Computed values

Within LDA, triclinic Na₂H₁₆SO₁₂ (P-1) (+0.75% biaxial strain parallel to (001)) is found to have an electron effective mass of 0.52 m_e.